Zn₆S₅Te (R3), Se incorporated on the S sublattice (site 3 of 3), 1 of 20 replaced | r2SCAN meta-GGA | lattice parameter a: 6.752 angstrom | cell parameter along the c axis: 19.21 angstrom | average distance from the impurity site to the 4 nearest atoms: 2.434 angstrom | change in cell volume per atom: 0.648 %
CuIn₄AlSe₈ (P4̄2m) | AM05 (remark: doubtful: it includes the strain energy of another functional's geometry) | formation energy from the elements: -0.5 eV per atom
(110)-oriented Zr₂Ni₂In surface (Cmmm), 11.3 Å slab | r2SCAN meta-GGA | surface energy σ: 2.0 J/m²
IrInO4 (I41md), (110) surface, 9.3 Å film | r2SCAN meta-GGA | ionization potential: 6.3 eV
(101̄0)-oriented Sc₃Pd₂Zn₃ surface (P6̄2m), 6.0 Å slab | MACE-MPA-0 (machine-learned potential) | surface energy σ: 1.3 J/m²
ScTi₂Fe₃ (P4/mmm), W incorporated on the Ti sublattice, 1 of 8 replaced | MVS | electronic DOS in a window of about ±0.4 eV centered on the Fermi energy: 0.610 states/eV per atom
ordered GaP₀.₆As₀.₄ (Imm2) | TASK (remark: doubtful) | effective mass of electrons: 0.20 m_e
La₂Ni₄AgGe₃ (C222), As incorporated on the Ge sublattice (4-fold site), 1 of 9 replaced | DFT (PBEsol) | substitutional energy: -0.5 eV
Tl3In2I5 (C2/m), (100) surface, 14.0 Å film | DFT-LDA (remark: doubtful: it includes the strain energy of another functional's geometry) | surface energy σ: 0.2 J/m²
SrPt₂B (P3₂12), P incorporated on the B sublattice, 1 of 9 replaced | HSE06 hybrid DFT | electronic DOS in a window of about ±0.4 eV centered on the Fermi energy: 0.277 states/eV per atom
Hf₅RuRh₄, thin (110)-oriented layer, t ≈ 9 Å, outermost Rh atoms replaced with Ni | HSE06 hybrid DFT | work function φ: 3.8 eV
(110)-oriented V₃Rh₂Pt surface (P4/mmm), 7.6 Å slab | HSE06 hybrid DFT | theoretical band gap E_g: 0.0 eV